DFT results

An In atom (bonded to 5 O at 2.07 to 2.17 Å) in reduced-density amorphous InGaZnO4 (ρ = 4.75 g cm⁻³) (no defects, quench #5) was studied in LAK on r²SCAN geometries (remark: such values missed their lab check, which had only other elements; a learned potential made the glass), where its ¹¹⁵In C_Q equals 111 MHz.